First-principles data

gaseous Ba(OEt)2; PBE0-D3(BJ); dipole moment 5.55 D; HOMO energy -6.12 eV; calculated HOMO-LUMO gap 5.01 eV; zero-point energy 360.0 kJ/mol; standard entropy at 298 K 455 J/(mol K); harmonic wavenumber of the strongest infrared band 1171 cm-1
reaction HCOOH* → HCO* + OH* on Ru(0001) precovered with 1.3 (EtCp) per nm², periodic surface cell of 1.59 square nanometres; harmonic transition-state theory on rev-vdW-DF2 (remark: this method missed its lab check on clean surfaces' barriers); log10 of the forward rate constant in s⁻¹ (200 °C) 10.4; log10 of the forward rate constant in s⁻¹ (300 °C) 10.6; log10 of the forward rate constant in s⁻¹ (400 °C) 10.9
In-Ga-Zn oxide (amorphous, 1:3:2 metal atomic ratio), O atom (bonded to 2 In and 1 Zn; 3.56 Å from the defect) at an O vacancy holding two H (charge 0; as two H on metals; the missing O was bonded to 2 In and 1 Ga; nearest metals In at 1.8 Å, Ga at 1.8 Å, In at 2.3 Å, Ga at 3.1 Å and Ga at 3.2 Å); DFT (r2SCAN) (remark: such values missed their lab check; a learned potential made the glass); quadrupole coupling C_Q of ¹⁷O 6.18 MHz; field-gradient asymmetry η 0.40
the reaction SiBr2I* → SiBr2* + I* on Si-terminated TiSi(210) (axes b < c < a); RPBE//rev-vdW-DF2 (remark: no saddle, as the path falls straight to the products); energy of the proposed path's top above the adsorbed reactant 0.08 eV
lanthanum palladium phosphide (LaPdP) [P6₃/mmc], at the r2SCAN equilibrium geometry; r²SCAN with spin–orbit coupling + Boltzmann transport with a constant mean free path (remark: not checked against measurements); transverse orbital magnetoresistance Δρ/ρ (averaged over three axes, with field times mean free path at 100 T nm) 0.96 %; transverse orbital magnetoresistance Δρ/ρ (averaged over three axes, with field times mean free path at 1000 T nm) 74 %; longitudinal orbital magnetoresistance Δρ/ρ (averaged over three axes, with field times mean free path at 100 T nm) 0.027 %; longitudinal orbital magnetoresistance Δρ/ρ (averaged over three axes, with field times mean free path at 1000 T nm) 0.88 %
m-hafnium oxide, strontium at the hafnium position adjacent to an interstitial hydrogen atom, total magnetic moment 1 μB for q = 0 and 0 μB for q = -1; DFT (r2SCAN) (remark: one charge is never the lowest (negative U); from an extrapolated curve; such barriers missed their lab check, and real ones can be far lower); Marcus capture barrier (electron capture at charge 0) 2.14 eV
ligand-loss step on Al/Rh-terminated RhAl(110) (Rh(CH₃C(O)CC(CH₃)O)(CO)₂* → Rh(CO)₂* + CH₃C(O)CC(CH₃)O*); r²SCAN+rVV10//rev-vdW-DF2 (remark: the same calculation in rev-vdW-DF2 missed its lab check); activation barrier from the adsorbed reactant 0.06 eV
Mo(110) with half a monolayer of O adsorbed at three-fold hollows in a (2×1) pattern, C atom (bonded to H and 2 N; C-N 1.33 Å) of intact adsorbed 1,2,4-triazole, coverage 0.89 × 10¹⁴ cm⁻²; RPBE ΔSCF on r²SCAN+rVV10 geometries (remark: its lab check passed, but had no case like this); core-level C 1s binding energy (from the Fermi level, calibrated to one measured line) 286.11 eV
hydroxylated α-Al2O3(0001), with 15.3 bridging OH per nm², ordered monolayer of the aminosilane C22H49NSi (O-H* + R-SiMe2(NMe2) → O-SiMe2R* + HNMe2, R = octadecyl), 3.41 molecules per nm², 2 per cell; rev-vdW-DF2; number of gauche bonds in the tails 0 per cell; mean number of bonds to the surface 1 per molecule; mean bond length from the molecule's Si to the surface's O 1.68 Å
otherwise H-terminated GaN(0001) with one Sc atom substituted at the nearest equivalent top-layer site not bonded to the reaction site, reaction NH3(g) + CH3* → NH2* + CH4(g) (exchange with a surface group; the molecule's H atom bonds to the surface group's C atom, and the rest of the molecule stays on the surface) at a surface Ga atom, three-quarters of the surface atoms H-terminated, an adjacent Ga among them, A = 1.05 nm² per cell; r²SCAN+rVV10 (remark: not checked against measurements; the barrier may be largely the molecule's release from another site; the surface rearranged as it relaxed); activation barrier (from the adsorbed state) 1.62 eV; transition-state energy (relative to the separated reactants) 0.55 eV; reverse barrier (from the adsorbed products) 0.21 eV
cubic strontium titanate, interstitial tungsten atom; DFT (r2SCAN); Bader charge of the W atom (defect charge +6) 2.93 e; Bader charge of the W atom (defect charge +5) 2.64 e; Bader charge of the W atom (defect charge +4) 2.24 e; Bader charge of the W atom (defect charge 0) 1.04 e
the gas-phase dissociative electron attachment e⁻ + CuCp(NMe3) → CuCp⁻ + NMe3; ωB97M-V//ωB97X-D3(BJ) (remark: not checked against measurements; a structure keeps a stray imaginary mode); thermochemical threshold energy at 0 K 0.79 eV